Computed values

Formula  Symmetry  Case  Theory  Remark  Average electron effective mass [m_0]
CdZn3S3Se  Amm2  -  LAK  -  0.19
C46H54Si2  P-1  at p = 2 GPa  r²SCAN+D3(BJ)  -  2.83
YScInN3  Imm2  uniaxially strained by -1.5% along [001]  MS2  -  0.41
chalcopyrite MgGeAs2  -  at p = 1 GPa  HSE06  -  0.11
Ag2CdSiS3Te  Cm  +1.6% biaxial strain parallel to (001)  HLE17  -  0.23
InAlTeSe2  Cm  -  rVV10  doubtful: the gap is so narrow that the bands may be inverted  0.10
RbCuGeF6  P312  -  HSE06  -  0.61
OCl2  I41/amd  at p = 2 GPa  EV93  -  0.99
NaYCo4O8  F-43m  -  r²SCAN  -  1.03
SrCaMgPAs  Cmc21  -  PBEsol  -  0.32
InAl5PAs5  P3m1  -  HSE06  -  0.42
Ba3CaSe4  P4/mmm  -  TASK  -  0.43